Relaxed structures from a DFT study of S on Sb's site at the Ga core of the 30° Shockley partial in GaSb (F-43m)

They can include metastable forms and reference structures, such as a clean host or a free molecule. Learned potentials proposed many of the starting structures, and made any amorphous part.

The defect in the dipole's cell (Ga288SSb287, charge +1), relaxed in r2SCAN:
576
Lattice="23.1983 -21.2788 1.0439 21.9976 21.2788 -0.9209 0 0 17.3492" pbc="T T T"
Sb 13.517 10.183 -0.388
Ga 31.09 11.019 -0.295
Sb 18.61 6.639 -0.198
Ga 21.121 7.512 -0.164
Ga 28.671 7.505 -0.205
Sb 21.088 10.167 -0.176
Sb 28.598 10.15 -0.22
Ga 23.594 11.047 -0.171
Ga 16.042 11.059 -0.248
Sb 16.068 13.725 -0.218
Ga 26.092 14.586 -0.164
Sb 23.712 3.085 -0.078
Ga 18.674 3.985 -0.126
Ga 26.205 3.969 -0.108
Sb 26.166 6.622 -0.148
Sb 23.593 13.702 -0.133
Ga 18.593 14.597 -0.144
Sb 26.12 17.241 -0.084
Sb 18.657 17.255 -0.055
Ga 21.179 18.153 -0.027
Sb 14.021 -0.483 0.149
Ga 23.833 0.432 0.052
Ga 16.464 0.45 0.058
Ga 14.039 -3.146 0.304
Ga 29.065 -3.099 0.263
Sb 31.691 -7.501 0.433
Sb 34.222 -3.871 0.433
Ga 11.611 -6.828 0.499
Ga 34.209 -6.56 0.535
Sb 11.629 -4.216 0.509
Sb 9.092 -7.617 0.657
Ga 6.609 -3.137 0.772
Ga 36.759 -3.014 0.932
Sb 6.65 -0.459 0.934
Ga 4.214 0.476 1.046
Sb 44.593 -0.459 1.182
Ga 42.118 0.446 1.248
Sb 4.567 3.118 1.305
Sb 36.913 -0.356 1.411
Ga 7.122 3.986 1.374
Sb 7.179 6.649 1.478
Ga 37.331 4.055 1.613
Sb 37.311 6.688 1.663
Ga 9.717 7.501 1.691
Sb 12.361 3.045 1.83
Sb 34.824 3.293 1.827
Ga 12.257 11.1 1.753
Ga 14.868 3.978 1.948
Sb 14.814 6.637 1.862
Ga 32.426 7.517 1.902
Sb 17.312 10.179 1.934
Sb 32.372 10.168 1.87
Sb 10.369 -0.676 2.003
Ga 29.942 3.966 1.998
Sb 22.379 6.624 2.014
Sb 29.929 6.618 1.98
Ga 17.332 7.52 1.955
Ga 24.88 7.504 2.003
Sb 24.842 10.156 1.994
Ga 27.337 11.038 1.951
Ga 19.828 11.055 1.989
Sb 19.84 13.712 2.028
Sb 27.332 13.687 1.985
Ga 22.35 14.596 2.046
Sb 32.524 -0.421 2.127
Sb 19.943 3.092 2.067
Sb 27.46 3.083 2.065
Ga 22.445 3.97 2.076
Sb 22.401 17.253 2.135
Ga 24.907 18.15 2.112
Sb 25.134 -0.456 2.211
Ga 20.098 0.443 2.242
Ga 27.626 0.431 2.167
Ga 22.767 -17.266 2.348
Sb 17.611 -0.45 2.288
Ga 12.737 0.438 2.261
Sb 20.263 -18.167 2.381
Sb 22.828 -14.611 2.429
Ga 25.342 -13.725 2.44
Ga 22.832 -6.641 2.44
Sb 22.772 -3.987 2.37
Ga 17.756 -3.103 2.395
Ga 25.275 -3.107 2.374
Ga 17.825 -13.7 2.514
Sb 17.849 -11.057 2.518
Sb 25.37 -11.067 2.471
Ga 20.354 -10.175 2.473
Ga 27.886 -10.185 2.519
Sb 20.328 -7.524 2.455
Sb 27.88 -7.525 2.492
Ga 15.319 -6.661 2.535
Sb 15.275 -4.008 2.482
Sb 30.356 -3.971 2.477
Ga 32.865 -3.044 2.532
Ga 12.857 -10.207 2.65
Ga 30.395 -6.634 2.575
Ga 10.338 -3.264 2.614
Sb 32.942 -11.096 2.685
Sb 12.837 -7.572 2.693
Sb 35.476 -7.497 2.739
Ga 34.787 0.766 2.665
Ga 7.826 -6.719 2.824
Sb 7.844 -4.077 2.886
Ga 38.006 -6.64 2.981
Ga 8.111 0.449 2.994
Sb 38.057 -3.973 3.071
Ga 40.611 -3.124 3.167
Sb 3.049 -0.461 3.22
Ga 0.575 0.454 3.286
Sb 40.881 -0.469 3.401
Ga 38.415 0.399 3.506
Sb 8.432 3.065 3.529
Sb 38.541 3.09 3.731
Ga 36.012 7.523 3.848
Ga 10.999 3.884 3.922
Sb 10.996 6.575 3.893
Ga 33.635 4.304 3.98
S 33.598 6.77 3.974
Ga 13.517 7.503 4.004
Sb 13.517 10.183 3.95
Ga 31.083 11.063 4.018
Sb 18.602 6.632 4.141
Ga 28.622 7.521 4.112
Sb 28.595 10.168 4.109
Ga 16.039 11.067 4.089
Sb 16.057 13.735 4.12
Sb 16.152 3.091 4.161
Sb 31.229 3.145 4.153
Ga 18.667 3.976 4.215
Ga 26.201 3.965 4.228
Sb 26.137 6.62 4.17
Ga 21.115 7.51 4.175
Sb 21.087 10.166 4.159
Ga 23.593 11.05 4.166
Sb 23.603 13.707 4.202
Ga 18.583 14.599 4.2
Ga 26.106 14.594 4.172
Sb 26.156 17.252 4.249
Ga 31.304 0.436 4.309
Sb 23.711 3.082 4.255
Sb 18.637 17.257 4.296
Ga 21.157 18.152 4.318
Sb 21.391 -0.456 4.396
Sb 28.826 -0.43 4.392
Ga 16.295 0.447 4.427
Ga 23.878 0.431 4.371
Sb 23.998 -18.162 4.51
Ga 26.521 -17.263 4.525
Ga 21.506 -3.11 4.528
Sb 13.793 -0.476 4.543
Ga 19.025 -17.272 4.569
Sb 19.078 -14.614 4.643
Sb 26.593 -14.606 4.613
Ga 21.582 -13.72 4.606
Sb 21.602 -11.064 4.637
Ga 24.111 -10.179 4.636
Sb 24.094 -7.522 4.618
Ga 19.066 -6.66 4.625
Ga 26.606 -6.642 4.645
Sb 19.013 -4.004 4.561
Sb 26.554 -3.984 4.566
Ga 14.012 -3.125 4.644
Ga 29.062 -3.083 4.608
Ga 29.119 -13.726 4.68
Sb 29.157 -11.061 4.702
Ga 16.589 -10.217 4.699
Sb 16.567 -7.559 4.689
Sb 14.073 -11.114 4.793
Ga 31.683 -10.178 4.825
Sb 31.698 -7.499 4.769
Ga 11.548 -6.649 4.847
Sb 34.246 -3.874 4.767
Ga 34.219 -6.563 4.869
Sb 11.524 -3.98 4.861
Sb 9.074 -7.573 4.978
Ga 6.669 -3.15 5.104
Ga 36.806 -3.057 5.246
Sb 6.917 -0.483 5.211
Ga 34.876 0.765 5.171
Ga 4.416 0.449 5.337
Sb 44.507 -0.459 5.553
Ga 42.029 0.448 5.634
Sb 4.595 3.107 5.631
Sb 37.153 -0.426 5.69
Ga 7.137 3.978 5.693
Sb 7.191 6.644 5.803
Ga 37.362 4.053 5.924
Sb 37.31 6.686 5.986
Ga 9.724 7.5 6.022
Sb 34.866 3.278 6.067
Ga 32.398 7.531 6.107
Sb 32.366 10.175 6.139
Ga 12.256 11.101 6.09
Sb 12.322 3.026 6.188
Sb 14.801 6.621 6.205
Sb 29.906 6.621 6.239
Ga 14.848 3.954 6.294
Ga 29.93 3.971 6.306
Ga 17.323 7.51 6.293
Ga 24.88 7.503 6.34
Sb 17.308 10.172 6.267
Sb 24.84 10.155 6.33
Ga 19.826 11.048 6.325
Ga 27.335 11.034 6.29
Sb 27.325 13.682 6.329
Sb 32.754 -0.359 6.417
Sb 19.949 3.092 6.401
Sb 27.45 3.083 6.404
Ga 22.448 3.971 6.414
Sb 22.38 6.624 6.35
Sb 19.844 13.706 6.36
Ga 22.354 14.595 6.379
Ga 24.917 18.155 6.436
Ga 20.125 0.442 6.537
Sb 22.41 17.252 6.461
Sb 17.645 -0.455 6.558
Sb 25.096 -0.46 6.575
Ga 27.574 0.43 6.551
Sb 20.246 -18.165 6.725
Ga 22.755 -17.265 6.69
Sb 22.767 -3.99 6.712
Ga 17.759 -3.108 6.718
Ga 25.269 -3.11 6.714
Sb 22.821 -14.609 6.768
Ga 17.821 -13.697 6.8
Ga 25.335 -13.717 6.78
Sb 25.371 -11.059 6.809
Ga 20.353 -10.175 6.81
Sb 20.325 -7.524 6.798
Sb 27.89 -7.514 6.828
Ga 22.828 -6.643 6.78
Sb 15.278 -4.013 6.799
Sb 30.382 -3.948 6.808
Ga 12.569 0.422 6.763
Sb 17.85 -11.054 6.862
Ga 27.889 -10.176 6.858
Ga 15.324 -6.666 6.86
Ga 30.41 -6.618 6.907
Ga 32.897 -3.005 6.85
Sb 32.944 -11.098 7.02
Ga 12.857 -10.214 6.969
Sb 12.841 -7.579 6.958
Sb 35.472 -7.497 7.08
Ga 10.307 -3.26 7.14
Ga 7.819 -6.73 7.173
Ga 38 -6.64 7.33
Sb 7.82 -4.091 7.262
Sb 38.042 -3.973 7.434
Ga 40.588 -3.114 7.518
Sb 3.104 -0.454 7.48
Ga 7.937 0.475 7.5
Ga 0.628 0.455 7.563
Sb 10.291 -0.669 7.752
Sb 40.761 -0.451 7.795
Ga 38.275 0.482 7.944
Sb 8.393 3.087 7.886
Sb 38.513 3.139 8.094
Sb 10.985 6.582 8.235
Ga 36.115 7.574 8.195
Ga 10.977 3.895 8.272
Ga 33.634 4.004 8.312
Sb 33.642 6.655 8.274
Ga 13.511 7.504 8.344
Sb 13.517 10.182 8.287
Ga 31.087 11.021 8.345
Ga 28.657 7.505 8.443
Sb 28.595 10.15 8.441
Ga 16.043 11.058 8.425
Sb 16.172 3.088 8.496
Sb 31.17 3.118 8.484
Ga 18.674 3.986 8.548
Sb 18.609 6.64 8.478
Sb 26.154 6.621 8.498
Ga 21.12 7.513 8.513
Sb 21.087 10.167 8.498
Ga 23.593 11.047 8.504
Sb 16.068 13.724 8.452
Sb 23.592 13.702 8.542
Ga 18.593 14.596 8.531
Ga 26.091 14.586 8.511
Ga 31.399 0.474 8.558
Sb 23.71 3.084 8.595
Ga 26.203 3.97 8.569
Sb 26.119 17.241 8.591
Sb 18.657 17.255 8.62
Ga 21.179 18.153 8.649
Sb 21.341 -0.45 8.746
Sb 28.909 -0.449 8.69
Ga 23.831 0.431 8.725
Ga 16.463 0.45 8.732
Sb 24.009 -18.162 8.838
Sb 14.02 -0.484 8.823
Ga 19.018 -17.266 8.914
Ga 26.53 -17.266 8.85
Sb 26.597 -14.609 8.94
Ga 21.558 -13.723 8.936
Sb 19.005 -3.987 8.9
Sb 26.554 -3.988 8.901
Ga 21.499 -3.101 8.867
Ga 29.065 -3.099 8.939
Sb 19.045 -14.609 8.968
Ga 29.125 -13.737 9.01
Sb 21.598 -11.067 8.974
Sb 29.158 -11.069 9.036
Ga 16.597 -10.179 9.042
Ga 24.107 -10.182 8.974
Sb 16.569 -7.529 9.031
Sb 24.095 -7.526 8.953
Ga 19.065 -6.64 8.965
Ga 26.607 -6.645 8.98
Ga 14.039 -3.146 8.977
Sb 14.099 -11.06 9.136
Sb 31.692 -7.502 9.107
Sb 34.228 -3.874 9.107
Ga 31.681 -10.181 9.16
Ga 11.611 -6.83 9.176
Ga 34.21 -6.562 9.208
Sb 11.629 -4.217 9.182
Sb 9.091 -7.616 9.299
Ga 6.608 -3.137 9.449
Ga 36.774 -3.037 9.605
Sb 6.649 -0.459 9.611
Ga 4.213 0.476 9.722
Sb 44.592 -0.458 9.856
Ga 42.117 0.447 9.92
Sb 4.565 3.118 9.979
Ga 7.121 3.986 10.05
Sb 36.935 -0.392 10.085
Sb 7.177 6.648 10.154
Ga 37.317 4.056 10.3
Sb 37.355 6.693 10.339
Ga 9.715 7.499 10.366
Ga 12.255 11.098 10.427
Sb 12.362 3.044 10.505
Sb 34.834 3.216 10.504
Sb 14.816 6.637 10.538
Ga 32.355 7.568 10.461
Sb 32.349 10.2 10.501
Ga 14.869 3.978 10.623
Sb 29.892 6.629 10.611
Ga 17.335 7.521 10.633
Sb 17.312 10.181 10.609
Ga 27.344 11.034 10.624
Sb 10.368 -0.678 10.678
Sb 19.945 3.094 10.741
Sb 27.461 3.084 10.74
Ga 29.943 3.974 10.681
Sb 22.389 6.625 10.686
Ga 24.894 7.503 10.673
Sb 24.847 10.155 10.666
Ga 19.829 11.054 10.665
Sb 19.84 13.712 10.704
Sb 27.336 13.683 10.656
Ga 22.351 14.595 10.723
Sb 32.517 -0.439 10.805
Ga 27.62 0.43 10.843
Ga 22.447 3.972 10.751
Sb 22.401 17.252 10.811
Ga 24.908 18.148 10.789
Sb 25.13 -0.456 10.885
Ga 12.737 0.436 10.936
Ga 20.099 0.445 10.916
Ga 22.764 -17.266 11.021
Sb 22.771 -3.987 11.044
Ga 25.273 -3.108 11.048
Sb 17.612 -0.447 10.962
Sb 20.26 -18.165 11.055
Sb 22.817 -14.611 11.095
Ga 25.333 -13.728 11.111
Sb 25.366 -11.069 11.145
Ga 20.353 -10.174 11.146
Sb 20.331 -7.522 11.129
Ga 22.833 -6.641 11.113
Ga 17.757 -3.1 11.069
Ga 17.847 -13.704 11.169
Sb 17.855 -11.056 11.196
Ga 27.882 -10.19 11.192
Sb 27.876 -7.53 11.166
Ga 15.318 -6.657 11.211
Ga 30.391 -6.642 11.249
Sb 15.276 -4.005 11.156
Sb 30.351 -3.982 11.151
Ga 32.86 -3.058 11.204
Ga 12.854 -10.215 11.339
Ga 10.338 -3.267 11.288
Ga 34.807 0.7 11.335
Sb 32.941 -11.098 11.359
Sb 12.839 -7.576 11.368
Sb 35.476 -7.5 11.413
Ga 7.835 -6.736 11.491
Sb 7.848 -4.089 11.555
Ga 38.009 -6.653 11.657
Sb 38.064 -3.992 11.746
Ga 8.111 0.446 11.67
Ga 40.613 -3.127 11.842
Sb 3.047 -0.462 11.895
Ga 0.573 0.454 11.961
Sb 40.889 -0.472 12.076
Ga 38.423 0.391 12.18
Sb 8.432 3.063 12.204
Sb 38.539 3.084 12.409
Ga 36.107 7.564 12.521
Ga 10.999 3.882 12.597
Sb 10.995 6.574 12.568
Sb 13.517 10.182 12.626
Ga 33.621 4.166 12.66
Sb 33.59 6.773 12.656
Ga 13.516 7.502 12.679
Ga 31.092 11.052 12.696
Sb 16.155 3.093 12.836
Sb 31.207 3.085 12.83
Sb 18.611 6.634 12.817
Sb 26.149 6.622 12.845
Ga 28.638 7.519 12.787
Sb 21.093 10.165 12.835
Sb 28.601 10.166 12.783
Ga 23.6 11.046 12.842
Ga 16.039 11.065 12.766
Sb 16.057 13.732 12.8
Ga 26.113 14.589 12.847
Sb 23.714 3.086 12.93
Ga 18.67 3.978 12.89
Ga 26.204 3.968 12.903
Ga 21.129 7.509 12.852
Sb 23.608 13.704 12.877
Ga 18.583 14.598 12.876
Sb 26.159 17.247 12.924
Ga 23.88 0.435 13.046
Ga 31.272 0.402 12.983
Sb 18.637 17.256 12.973
Ga 21.156 18.152 12.994
Sb 28.803 -0.46 13.065
Sb 21.395 -0.449 13.07
Ga 16.297 0.448 13.102
Sb 23.995 -18.161 13.184
Ga 19.021 -17.271 13.245
Ga 26.518 -17.265 13.2
Sb 19.021 -3.99 13.235
Sb 26.542 -3.998 13.24
Ga 21.512 -3.101 13.203
Sb 13.795 -0.475 13.218
Sb 19.081 -14.614 13.317
Sb 26.584 -14.607 13.287
Ga 21.581 -13.724 13.28
Sb 21.599 -11.067 13.312
Ga 24.106 -10.184 13.311
Sb 24.088 -7.529 13.292
Ga 26.599 -6.653 13.32
Ga 19.08 -6.641 13.3
Ga 14.012 -3.123 13.319
Ga 29.048 -3.105 13.282
Ga 29.112 -13.728 13.354
Sb 29.153 -11.063 13.376
Ga 16.609 -10.176 13.374
Sb 16.586 -7.529 13.364
Sb 31.696 -7.503 13.443
Sb 34.245 -3.881 13.441
Sb 14.124 -11.084 13.469
Ga 31.68 -10.181 13.5
Ga 11.55 -6.65 13.522
Ga 34.217 -6.567 13.543
Sb 11.525 -3.981 13.535
Sb 9.078 -7.582 13.652
Ga 6.675 -3.164 13.779
Ga 34.895 0.694 13.848
Ga 36.814 -3.081 13.92
Sb 6.918 -0.493 13.886
Ga 4.418 0.445 14.012
Sb 44.507 -0.459 14.23
Ga 42.029 0.449 14.311
Sb 4.595 3.105 14.305
Sb 37.18 -0.462 14.365
Ga 7.137 3.978 14.367
Sb 7.188 6.643 14.477
Ga 37.345 4.062 14.59
Sb 34.877 3.196 14.745
Sb 37.365 6.697 14.66
Ga 9.722 7.499 14.696
Ga 12.255 11.101 14.765
Sb 12.323 3.026 14.862
Sb 14.803 6.621 14.879
Ga 32.35 7.578 14.877
Sb 17.309 10.172 14.943
Sb 32.347 10.208 14.86
Ga 14.849 3.954 14.968
Ga 29.934 3.978 14.973
Sb 22.396 6.625 15.031
Sb 29.887 6.633 14.951
Ga 17.325 7.51 14.967
Ga 24.903 7.501 15.024
Sb 24.848 10.153 15.008
Ga 19.828 11.047 15
Ga 27.344 11.029 14.966
Sb 19.845 13.705 15.035
Sb 27.331 13.677 15.007
Sb 32.743 -0.382 15.083
Sb 19.952 3.095 15.077
Sb 27.455 3.084 15.078
Ga 22.452 3.972 15.089
Ga 22.356 14.593 15.052
Sb 22.411 17.251 15.136
Ga 24.918 18.153 15.11
Sb 17.647 -0.452 15.233
Ga 20.127 0.445 15.213
Ga 27.572 0.43 15.223
Sb 25.095 -0.459 15.251
Sb 20.245 -18.164 15.4
Ga 22.754 -17.265 15.366
Sb 22.815 -14.609 15.448
Sb 22.768 -3.989 15.387
Ga 17.761 -3.104 15.393
Ga 25.269 -3.11 15.389
Ga 12.57 0.421 15.437
Ga 17.856 -13.701 15.5
Ga 25.33 -13.719 15.457
Sb 17.857 -11.053 15.533
Sb 25.367 -11.061 15.484
Ga 20.355 -10.172 15.486
Ga 27.885 -10.181 15.534
Sb 20.328 -7.521 15.473
Sb 27.886 -7.519 15.503
Ga 15.324 -6.66 15.534
Ga 22.83 -6.642 15.455
Sb 15.279 -4.009 15.475
Sb 30.374 -3.96 15.481
Ga 32.887 -3.018 15.524
Ga 12.854 -10.218 15.633
Sb 12.843 -7.581 15.632
Ga 30.405 -6.626 15.582
Sb 32.942 -11.098 15.695
Sb 35.47 -7.497 15.756
Ga 10.308 -3.262 15.815
Ga 7.829 -6.749 15.858
Sb 7.825 -4.105 15.941
Ga 37.999 -6.642 16.011
Sb 38.038 -3.975 16.12
Ga 40.585 -3.115 16.194
Sb 3.105 -0.455 16.155
Ga 0.629 0.455 16.239
Ga 7.938 0.473 16.173
Sb 10.291 -0.67 16.427
Sb 40.763 -0.451 16.474
Ga 38.277 0.483 16.618
Sb 8.393 3.087 16.56
Sb 38.514 3.142 16.753
Ga 36.115 7.573 16.842
Ga 10.977 3.896 16.946
Sb 10.985 6.582 16.909
Ga 33.633 4.009 16.953
Sb 33.642 6.66 17.015
Ga 13.511 7.504 17.017
Ga 31.401 0.474 17.223
Sb 16.172 3.088 17.171
Sb 31.172 3.117 17.152
Sb 21.343 -0.449 17.422
Sb 28.911 -0.449 17.361
Sb 24.01 -18.162 17.513
Ga 26.532 -17.267 17.524
Ga 21.5 -3.101 17.542
Ga 19.019 -17.265 17.591
Sb 26.598 -14.609 17.615
Ga 21.565 -13.723 17.629
Sb 24.096 -7.525 17.629
Ga 19.066 -6.64 17.639
Sb 19.006 -3.986 17.575
Sb 26.554 -3.987 17.576
Sb 19.055 -14.609 17.67
Ga 29.125 -13.737 17.685
Sb 21.6 -11.066 17.651
Sb 29.157 -11.069 17.712
Ga 16.598 -10.179 17.708
Ga 24.109 -10.181 17.651
Sb 16.57 -7.529 17.703
Ga 26.608 -6.644 17.656
Sb 14.1 -11.061 17.802
Ga 31.681 -10.18 17.836
